Task: estimate the rev-vdW-DF2 result for the hexagonal MoSi2(10-11) surface (Si-terminated) containing one B-on-Mo point defect at a depth of 1.2 Å (B does not stay on-site when relaxed) (remark: this method missed its lab check on pure metals; a host atom moved far off its site; metastable, as the impurity lies lower away from the site; reference state: metastable, as the impurity lies lower away from the site).
Answer: energy of segregation from the corresponding site 4.6 Å deep to this site (negative if favorable) -1.75 eV

Task: estimate the r2SCAN+rVV10 result for a short-circuited V(001)/BaTiO3(001)/V(001) capacitor with a tetragonal P4mm film (film: 17 cation layers, termination: TiO2, electrodes: V (bcc) strained to the film, model: abrupt single-domain) (remark: not checked against measurements; the electrode is strained by up to 5.9%; carriers spilled into the film in r2SCAN+rVV10, so barriers and fields reflect a pinned band edge, not the interface).
Answer: ratio of the out-of-plane polarization in the middle of the film to that of the bulk 91 %

Task: estimate the rev-vdW-DF2 result for SiH4 on Mo(110) with 10.7 preadsorbed O atoms per nm² (1.12 nm² surface supercell) (remark: this method missed its lab check on clean surfaces; an adsorbed state may be short-lived; it may split as it lands; the layer has a lower arrangement that the search missed; it binds differently on the clean surface).
Answer: adsorption energy difference from the bare surface (positive if weaker) 1.76 eV

Q: What does DFT-PBEsol give for wurtzite Zn0.67Mg0.33O with Y on 12.5% of the cation sites and compensating vacancies on 6.25% of the cation sites (stress-free, one quasi-random Zn23Mg16Y6O48 cell, single domain) (remark: the same calculation in r2SCAN+rVV10 missed its lab check; uncertain, as one strain is very soft)?
A: The piezoelectric strain coefficient d33 is 23.4 pm/V, the piezoelectric strain coefficient d31 is -10.2 pm/V and the piezoelectric strain coefficient d15 is -13.0 pm/V.